Computed values

At the r2SCAN meta-GGA level, BaY<sub>2</sub>Si<sub>2</sub>S<sub>8</sub> in Cc shows a m*<sub>DOS</sub> (electrons) of 8.1 m_0, a conduction band effective density of states N<sub>c</sub> at 300 K of 5.8e+20 cm⁻³, an energy offset of the second conduction band from the first of 0.00 eV, a valence-band hole effective mass of 5.8 m_0, a DOS effective mass m*<sub>DOS</sub> (holes) of 6.3 m_0 and a VB effective density of states at 300 K of 3.9e+20 cm⁻³.
According to r2SCAN meta-GGA, HfMn2Pd8 in C2/m has a minimum manganese–palladium bond distance d<sub>min</sub> of 2.67 Å and a minimum hafnium–palladium bond distance d<sub>min</sub> of 2.75 Å.
According to r²SCAN+rVV10, antimony-121 Mössbauer spectra of Ba<sub>2</sub>Au<sub>2</sub>SbAs in P-6m2 has an isomeric shift of Sb referred to InSb of 1.28 mm/s, a Sb quadrupole interaction eQV_zz of 9.27 mm/s, a zz component of the Sb electric-field-gradient tensor in its principal axis system of -21.2 ×10²¹ V/m² and an electric field gradient asymmetry η at the antimony nucleus of 0.00.
At the r²SCAN+rVV10 level, Ca<sub>2</sub>Zn<sub>2</sub>Sb<sub>3</sub> in C2/m shows a m*<sub>DOS</sub> (electrons) of 0.82 m_0, a conduction band effective density of states N<sub>c</sub> at 300 K of 1.9e+19 cm⁻³, an energy offset of the second conduction band from the first of 0.10 eV, a valence-band hole effective mass of 0.30 m_0, a DOS effective mass m*<sub>DOS</sub> (holes) of 0.72 m_0 and a VB effective density of states at 300 K of 1.5e+19 cm⁻³.